DFT results

At the r2SCAN level, La₂O₁₂W₃ (C2/c, monoclinic) shows an average distance from La to its 8 nearest neighbors of 2.513 angstrom.